DFT results

1. SiH2I2 adsorbed on α-cristobalite SiO2(101) with a mixed termination of 2.4 trimethylsiloxy and 2.4 OH nm⁻², adsorbed as the whole molecule, 0.61 per square nanometre: rev-vdW-DF2//r2SCAN+rVV10 (remark: not checked against measurements; one of several forms of this termination) electronic adsorption energy ΔE_ads, exothermic negative -0.41 eV
2. Si2H6 adsorbed on Rh(111) precovered with 9.9 Si per nm², 1.01 nm² cell: RPBE//rev-vdW-DF2 (remark: the same calculation in rev-vdW-DF2 missed its lab check on clean surfaces) adsorbate binding energy (negative = attractive) 0.22 eV
3. Rh(acac)(CO)2 adsorbed on Al/Rh-terminated RhAl(110), acac: acetylacetonate: optB88-vdW//rev-vdW-DF2 (remark: the same calculation in rev-vdW-DF2 missed its lab check) adsorbate binding energy (negative = attractive) -2.69 eV, formation energy taking Rh(s), CH4(g), H2O(g) and H2(g) as the reference states 6.66 eV
4. HCl adsorption complex on hydroxylated m-HfO2(-111) (2.3 terminal OH/nm², 2.3 bridging OH/nm², 2.3 H2O/nm²), adsorbed as the whole molecule, 0.76 per square nanometre: r2SCAN+rVV10 (remark: not checked against measurements; at best metastable, as a reacted form is lower in r2SCAN+rVV10) electronic adsorption energy ΔE_ads, exothermic negative -0.46 eV
5. SiMe3Cl adsorbed on hydroxylated wurtzite ZnO(10-10), with 3.0 terminal OH, 3.0 bridging OH and 3.0 H2O per nm², adsorbed as the whole molecule, 0.75 per square nanometre: RPBE-D3//r2SCAN+rVV10 (remark: not checked against measurements; at best metastable, as a reacted form is lower in r2SCAN+rVV10) electronic adsorption energy ΔE_ads, exothermic negative -0.49 eV
6. Hf(OtBu)4 adsorbed on TiN(111), with a full layer of O in the places of the next N, and H on one O in three, adsorbed as the whole molecule, 0.62 per square nanometre: rev-vdW-DF2 (remark: not checked against measurements; an idealized termination; at best metastable, as a reacted form is lower in r2SCAN+rVV10) electronic adsorption energy ΔE_ads, exothermic negative -1.28 eV
7. Co(CO)3(NO) adsorbed on bare anatase TiO2(101), coverage 0.86 per nm², intact: HSE06-D3//r2SCAN+rVV10 (remark: not checked against measurements) electronic adsorption energy ΔE_ads, exothermic negative -0.76 eV
8. HfBr4 adsorbed on Si(100)-(2×1), with one OH and one H on each dimer, and every OH on the same side of the row, coverage 0.85 per nm², intact: r2SCAN+rVV10 (remark: not checked against measurements) electronic adsorption energy ΔE_ads, exothermic negative -1.17 eV
9. NH3 adsorbed on Ru(10-15) precovered with 8.9 O per nm², 1.35 nm² cell: rev-vdW-DF2 (remark: this method missed its lab check on clean surfaces; the layer rearranges into a higher form than its reference, and a lower one may exist; the search may have missed a lower arrangement of the layer) adsorbate binding energy (negative = attractive) -1.60 eV, E_ads − E_ads(clean surface), positive if weaker -0.25 eV
10. Zr(NMe2)4 adsorbed on bare NiAl(110), adsorbed as the whole molecule, 1.08 per square nanometre: rev-vdW-DF2 (remark: the same calculation in r2SCAN+rVV10 missed its lab check) electronic adsorption energy ΔE_ads, exothermic negative -2.26 eV
11. Ti(NMe2)4 adsorbed on hydroxylated hexagonal La2O3(0001), with 10.0 OH per nm², adsorbed as the whole molecule, 0.83 per square nanometre: HSE06-D3//r2SCAN+rVV10 (remark: not checked against measurements; one of several forms of this termination; the surface is metastable, as it has a lower form) electronic adsorption energy ΔE_ads, exothermic negative -1.46 eV
12. HfF4 on the (0001) face of β-Si3N4 with surface densities of 6.0 nm⁻² F and 6.0 nm⁻² NH, adsorbed as the whole molecule, 0.67 per square nanometre: HSE06-D3//r2SCAN+rVV10 (remark: not checked against measurements) electronic adsorption energy ΔE_ads, exothermic negative -0.75 eV
13. HCOOH(ads) on O-precovered Mo(110) with an O areal density of 6.2 × 10^14 cm⁻², 1.12 nm² of surface per periodic cell: optB88-vdW//rev-vdW-DF2 (remark: the same calculation in rev-vdW-DF2 missed its lab check on clean surfaces; the layer rearranges into a higher form than its reference, and a lower one may exist) adsorbate binding energy (negative = attractive) -1.19 eV, E_ads − E_ads(clean surface), positive if weaker 0.54 eV
14. N2 adsorbed on bare C54-TiSi2(001), coverage 0.64 per nm², intact: RPBE (remark: not checked against measurements; may include a relaxation of the slab itself; the thin slab distorts; the surface is metastable, as it has a lower form; a bond of the surface opens) electronic adsorption energy ΔE_ads, exothermic negative 0.00 eV
15. cyclo[CH2CH2CH2CH2CH2] adsorbed on Mo/N-terminated β-Mo2N(001): RPBE//rev-vdW-DF2 (remark: the same calculation in rev-vdW-DF2 missed its lab check) adsorbate binding energy (negative = attractive) 0.33 eV, formation energy (reference species: CH4(g), H2(g)) 4.43 eV
16. SiH4/Ir(111) with 3.1 acac nm⁻² preadsorbed, 1.61 nm² cell, acac: acetylacetonate: r2SCAN+rVV10//rev-vdW-DF2 (remark: the same calculation in rev-vdW-DF2 missed its lab check on clean surfaces; a pose with a barely broken bond is lower; an adsorbed state may be short-lived; it may split as it lands; the layer has a lower arrangement that the search missed; the search may have missed a lower arrangement of the layer) adsorbate binding energy (negative = attractive) -0.23 eV
17. SiF2I2 adsorbed on the Si-terminated Mo5Si3(110) surface: optB88-vdW//rev-vdW-DF2 (remark: the same calculation in rev-vdW-DF2 missed its lab check) adsorbate binding energy (negative = attractive) -0.63 eV, formation energy ΔEf with respect to gaseous HF, SiH4, HI and H2 -4.52 eV
18. AlMeCl2 adsorbed on bare CoSi2(111), ending in a Si-Co-Si trilayer, coverage 0.91 per nm², intact: r2SCAN+rVV10 (remark: not checked against measurements; counts from the monomer, though the vapour can be largely dimers; at best metastable, as a reacted form is lower in r2SCAN+rVV10) electronic adsorption energy ΔE_ads, exothermic negative -1.74 eV
19. Cu(Me-amd) adsorbed on Cu(111), Me-amd: N,N'-dimethylacetamidinate: optB88-vdW//rev-vdW-DF2 (remark: the same calculation in rev-vdW-DF2 missed its lab check) adsorbate binding energy (negative = attractive) -3.09 eV, formation energy taking Cu(s), CH4(g), NH3(g) and H2(g) as the reference states 4.30 eV
20. Zr(NEtMe)4 adsorbed on a free monolayer of WSe2, adsorbed as the whole molecule, 0.66 per square nanometre: rev-vdW-DF2//r2SCAN+rVV10 (remark: not checked against measurements) electronic adsorption energy ΔE_ads, exothermic negative -0.81 eV
21. WF6 on an a-Al2O3 slab with a surface density of 7.2 F per nm², adsorbed as the whole molecule, 0.90 per square nanometre: ωB97M-V//r2SCAN+rVV10 (remark: not checked against measurements; one small patch, and a learned potential made the glass; the surface is metastable, as it has a lower form; a bond of the surface opens) electronic adsorption energy ΔE_ads, exothermic negative -1.99 eV
22. SiMe3(NMe2) adsorbed on GaN(0001), with NH2 on three in four of the top Ga atoms and NH3 on the rest, adsorbed as the whole molecule, 0.95 per square nanometre: HSE06-D3//r2SCAN+rVV10 (remark: not checked against measurements; the slab has an unscreened polarization field) electronic adsorption energy ΔE_ads, exothermic negative -0.61 eV
23. HfCp(NMe2)3 adsorbed on bare Co(0001), adsorbed as the whole molecule, 0.68 per square nanometre: r2SCAN+rVV10 (remark: this method missed its lab check) electronic adsorption energy ΔE_ads, exothermic negative -2.28 eV
24. adsorbed SiF4 on clean InP(110), adsorbed as the whole molecule, 0.68 per square nanometre: rev-vdW-DF2//r2SCAN+rVV10 (remark: the same calculation in r2SCAN+rVV10 missed its lab check) electronic adsorption energy ΔE_ads, exothermic negative -0.32 eV
25. NH3* on Si-terminated HfSi(210) (cell axes b < c < a): RPBE//rev-vdW-DF2 (remark: the same calculation in rev-vdW-DF2 missed its lab check) adsorbate binding energy (negative = attractive) -0.89 eV
26. adsorbed SiH2I2 on tetragonal MoSi2(112) (Si termination, Si precoverage 16.9 nm⁻²), 1.24 nm² of surface per periodic cell: optB88-vdW//rev-vdW-DF2 (remark: the same calculation in rev-vdW-DF2 missed its lab check on clean surfaces; the surface itself rearranges; the layer rearranges into a lower form than its reference; the layer has a lower arrangement that the search missed) adsorbate binding energy (negative = attractive) -0.79 eV, E_ads − E_ads(clean surface), positive if weaker -0.08 eV
27. TiCl4 adsorbed on zinc-blende ZnS(110), with one H2S for each top Zn, a third of them split into SH and H, adsorbed as the whole molecule, 0.82 per square nanometre: HSE06-D3//r2SCAN+rVV10 (remark: not checked against measurements) electronic adsorption energy ΔE_ads, exothermic negative -0.85 eV
28. PH3 on H-terminated Si0.5Ge0.5(100)-(2×1), with one H per dimer atom, adsorbed as the whole molecule, 0.82 per square nanometre: RPA@PBEsol//r2SCAN+rVV10 (remark: not checked against measurements; one random arrangement of the alloy) electronic adsorption energy ΔE_ads, exothermic negative -0.19 eV
29. Al(N(CH3)2)2Cl on Al-terminated Al3Ta(110): rev-vdW-DF2 (remark: this method missed its lab check) adsorbate binding energy (negative = attractive) -3.11 eV, formation energy w.r.t. Al(s) + CH4(g) + NH3(g) + HCl(g) + H2(g) -0.93 eV
30. NEt3 adsorbed on bare θ-TaN(0001), ending in Ta, adsorbed as the whole molecule, 1.12 per square nanometre: vdW-DF2 (remark: the same calculation in r2SCAN+rVV10 missed its lab check; the surface is metastable, as it has a lower form) electronic adsorption energy ΔE_ads, exothermic negative -0.54 eV
31. WOBr adsorbed on the W(110) surface: RPBE//rev-vdW-DF2 (remark: the same calculation in rev-vdW-DF2 missed its lab check) adsorbate binding energy (negative = attractive) -5.41 eV, formation energy taking W(s), HBr(g), H2O(g) and H2(g) as the reference states -2.07 eV
32. atomic F on H/Ge(110) with a single H bonded to each top Ge atom, coverage of 0.74 × 10¹⁴ cm⁻²: ωB97M-V//r2SCAN+rVV10 (remark: not checked against measurements; at best metastable, as a reacted form is lower in r2SCAN+rVV10; a bond of the surface opens) electronic adsorption energy ΔE_ads, exothermic negative -2.68 eV, adsorption energy referenced to half a gas-phase F2 molecule -1.86 eV